First-principles data

[r2SCAN-D4/SMD//B3LYP-D4] OH⁻-induced Si–Si cleavage of SiH(SiH3)2-SiH3 in water (cluster model for Si), 6 further explicit waters, etchant at 1 mol/L, associative path (remark: this method missed its lab check): ΔG(separated reactants → reactant complex) at 25 °C = 29.6 kJ/mol, Gibbs energy of activation Δ‡G for TS1 measured from the isolated reactants (formation of the Si-O bond, 25 °C) = 52.4 kJ/mol, Gibbs free energy of the first intermediate (adduct) relative to the separated reactants at 25 °C = 35.7 kJ/mol, ΔG_TS2 (Si-Si breaking, T = 25 °C, relative to the free reactants) = 68.6 kJ/mol, ΔG of the second intermediate vs. separated reactants (bond broken, new group bound to the center, 25 °C) = 51.0 kJ/mol, Gibbs energy ΔG of transition state 3 (hydrogen transfer step) with respect to infinitely separated reactants at 25 °C = 43.3 kJ/mol
[DFT-HSE06] H interstitial near the interface between Al2O3 and In-terminated InAs(001), 0.1 Å into the amorphous Al2O3 from interface 2, the lower cation-terminated (001) face of InAs against Al2O3, bonded to 1 O at charge +1, bonded to 1 O at charge -1 (remark: one site in one model; includes a wider rearrangement of the stack; the H stays a proton, with its electrons on the stack's own atoms; a charge may be bound only by the small cell; an unsure charge correction; this method missed its lab check): spacing of the (q/q−1) and (q+1/q) charge transition levels, U_eff = ε(q/q−1) − ε(q+1/q), at q = 0 = -0.04 eV